* C10H8Br2CdI2N2 in P21/c: r²SCAN+rVV10 Pugh ratio (K/G) 2.70, longitudinal sound velocity 2.40 km s⁻¹, shear wave velocity 1.19 km s⁻¹, average acoustic velocity 1.34 km s⁻¹, Debye characteristic temperature 161 K, κ_min 0.44 W/(m·K)
* tetragonal La2Au3Ga4Ge in P-4m2, tetragonal: r2SCAN meta-GGA Vzz(La) -4.98 ×10²¹ V/m², lanthanum electric field gradient (EFG) asymmetry parameter 0.93, magnitude of the La quadrupole coupling constant 24.8 MHz, max. NQR freq. (La) 4.83 MHz, Vzz(Ge) -13.3 ×10²¹ V/m², germanium electric field gradient (EFG) asymmetry parameter 0.00
* hexagonal LuHCl2 in P63/mmc, hexagonal: r²SCAN+rVV10 shifted to the HSE06 gap direct optical absorption onset E_onset at 1 μm⁻¹ 5.56 eV, theoretical absorption onset relative to the band gap 0.16 eV, direct optical absorption onset E_onset at 10 μm⁻¹ 5.70 eV, absorption coefficient at 589 nm from direct transitions 0.00 per μm, maximum theoretical PV efficiency for a 0.5-micrometer-thick absorber (direct absorption only) 0.0 %
* tetragonal Ba2Ag4GeSb3 in P-4m2, tetragonal: r²SCAN+rVV10 Drude plasma energy ħΩ_p 2.64 eV, rms band velocity at the Fermi level 4.64 ×10⁵ m/s, ρλ 34.9 ×10⁻¹⁶ Ω m², minimum plasma frequency 2.14 eV, maximum Drude plasma frequency 2.85 eV, best-axis ρλ 30.0 ×10⁻¹⁶ Ω m²
* monoclinic Sc4SbSe2S in P2/m, monoclinic: r2SCAN meta-GGA interband part of Im ε(ω) at a photon energy of 3 eV 6.8, interband part of Im ε(ω) at a photon energy of 5 eV 7.7
* tetragonal Ca2Pd5Bi in I4mm, tetragonal: r2SCAN meta-GGA bare conduction-electron plasma energy Ep 3.67 eV, minimum unscreened plasma energy over polarizations 3.53 eV, energy of the lowest-lying plasmon 8.88 eV, plasmonic figure of merit −ε′/ε″ at 633 nm 0.07, solar absorptance of an opaque sample 42 %, visible light transmittance of a 10 nm film 29 %
* C4H10AuO2PSe2 in Iba2: r²SCAN+rVV10 nearest-neighbour bond length d(H–C) 1.09 Å, nearest-neighbour bond length d(C–O) 1.46 Å, nearest-neighbour bond length d(P–O) 1.58 Å, nearest-neighbour bond length d(P–Se) 2.18 Å, nearest-neighbour bond length d(Au–Se) 2.43 Å
* monoclinic Y6Sn2SbTe3 in C2/m, monoclinic: r²SCAN+rVV10 number of electrons in occupied 5s states per Sb atom 1.5, centroid of the occupied Sb 5s PDOS (EF = 0) -9.79 eV, number of electrons in occupied 5p states per Sb atom 3.9, centroid of the occupied Sb 5p PDOS (EF = 0) -2.84 eV, number of electrons in occupied 5s states per Te atom 1.7, centroid of the occupied Te 5s PDOS (EF = 0) -12.41 eV
* MnGeAsO in P4/nmm: r²SCAN+rVV10 volume 16 Å^3/atom
* monoclinic Sc2Zr3Ge4 in P21/c, monoclinic: r2SCAN meta-GGA number of electrons in occupied 4p states per Ge atom 3.1, centroid of the occupied Ge 4p PDOS (EF = 0) -2.68 eV
* Mn2GaC MAX phase in P63/mmc, hexagonal: r2SCAN meta-GGA number of electrons in occupied 2p states per C atom 3.4, centroid of the occupied C 2p PDOS (EF = 0) -5.38 eV
* CaScNi2Al4 in Amm2: r2SCAN meta-GGA average Bader charge of Ca 1.30 e, average Bader charge of Sc 1.53 e, average Bader charge of Ni -3.10 e, average Bader charge of Al 0.84 e